Computed values

Calculations on Vac_Ir⁰ in Y-Ir-Ga compound Y2Ir3Ga in P6_3/mmc, No. 194 (36-atom cell) with BEEF-vdW yield a DOS within ~0.4 eV of EF of 0.598 states/eV per atom.
With HSEsol+SOC, we obtain for the (10-10) surface of Ta-Ru-Al compound Ta2RuAl3 in P6_3/mmc, No. 194 (4.4 Å film) a DOS within ~0.2 eV of EF of 0.383 states/eV per atom.
With MS2, we obtain for Y6AsPSb4 in Cmmm a calculated band gap of 0.00 eV.
Calculations on BiCCaLa2 in P4/mmm, No. 123 with vdW-DF-cx yield a DOS within ~0.4 eV of EF of 0.543 states/eV per atom.
Calculations on the (110) surface of Au-Ag-In compound AuAgIn in I4mm, No. 107 (11.2 Å film) with GGA-PBEsol yield a γ_surf of 0.70 J/m².
With r²SCAN, we obtain for Zr_i⁰ in hafnium zirconium palladium arsenide HfZr2Pd4As4 in P1, No. 1 (33-atom cell, from the pure elements) a ΔEf of -1.63 eV.
Calculations on Ca_In in Bi2Te3-type In2Te3 (1 in 14) with r2SCAN+rVV10 (remark: doubtful: the cells may differ in a second way, such as a distortion that only some of them made, so their differences needn't come from the stated change) yield a substitution energy of -2.09 eV.
Calculations on Hg substituting for Ga (site 2 of 2) in beta-Ga2Se3 in Cc (1 in 20) with r²SCAN yield a substitution energy of 1.89 eV.
With r²SCAN, we obtain for Vac_Mg⁰ in Ca-Mg-Y compound Ca2Mg6Y in P6/mmm, No. 191 (27-atom cell) a mean radial displacement of the defect's first coordination shell (positive outward) of 0.003 Å and a displacement d_max of the most displaced host atom of 0.093 Å.
Calculations on the (0001) surface of Ca-Ga-Al compound Ca4Ga2Al in R-3m, No. 166 (16.7 Å film) with WC yield a DOS within ~0.2 eV of EF of 0.543 states/eV per atom.
Calculations on Cd substituting for Ta in TaMoN in P4/nmm (1 in 8) with r²SCAN yield a substitution energy of 3.54 eV.
With GGA-PBEsol, we obtain for the Ir-Cu-In compound IrCu2In3 in C2/m, No. 12 a DOS within ~0.4 eV of EF of 0.327 states/eV per atom.
With WC, we obtain for the (100) surface of WRh2Cu in I4/mmm (3.9 Å film) a DOS within ~0.2 eV of EF of 1.179 states/eV per atom.
Calculations on the (001) surface of scandium nitride Sc2N in I4_1/amd, No. 141 (11.8 Å film) with r²SCAN yield a work function of 2.80 eV.
With HSE06, we obtain for the (100) surface of ZrTaSi in P4/nmm (9.5 Å film) (remark: doubtful: it includes the strain energy of another functional's geometry) a γ_surf of 2.67 J/m².
With r²SCAN, we obtain for the strontium magnesium iridium oxide SrMgIrO6 in P312, No. 149 a unit cell dimension a of 5.207 Å, a cell length c of 5.294 Å, a D_calc of 5.345 g cm⁻³, a mean NN distance of 1.957 Å and a smallest interatomic separation of 1.865 Å.
With BEEF-vdW, we obtain for BiSb2Te4 in R-3m, No. 166 (remark: doubtful) a DOS within ~0.2 eV of EF of 0.521 states/eV per atom.
With LDA, we obtain for the Mg-Au-Ag compound Mg3Au2Ag2 in R-3m, No. 166 a DOS within ~0.2 eV of EF of 0.289 states/eV per atom.
With GGA-PBEsol, we obtain for ZnSiO3 in Pnma a D_calc of 5.647 g cm⁻³, a mean NN distance of 1.836 Å, a unit cell dimension a of 4.919 Å, a unit-cell parameter b of 7.010 Å, a cell length c of 4.825 Å and a mean separation ⟨d⟩ between silicon and its 6 closest neighbors of 1.807 Å. Experiment gives ZnSiO3 (ilmenite, R-3) a density of 5.253 g/cm³ (X-ray density, powder X-ray diffraction).
Calculations on Sc substituting for Y (next to 1 Sn, 6 Y and 7 Zn) in Y6Zn5Sn in Immm (16.7% Sc) with SCAN+rVV10 yield a DOS within ~0.4 eV of EF of 0.658 states/eV per atom.
With WC, we obtain for the (11-20) surface of Ba-Pd-Cu-Ga compound BaPdCuGa in R3m, No. 160 (6.6 Å film) a DOS within ~0.2 eV of EF of 0.537 states/eV per atom.
Calculations on a (100)-oriented film of GePtSi2Zr2 (about 8 Å thick (on the ordered crystal's own axes), with Sn for the outermost Ge) with HSE12 yield a calculated band gap of 0.00 eV.
With PET-OMAD-S (machine-learned potential), we obtain for Sb_Sn (site 1 of 2) in lanthanum tin phosphide La8Sn5P in I-4, No. 82 (1 in 10) a substitution energy of -0.84 eV.
Calculations on La8SSb2Se5 in Fmmm, No. 69 (close pair) with HSE12s (remark: doubtful: it includes the strain energy of another functional's geometry) yield a pair interaction energy (negative = attractive) of -0.018 eV.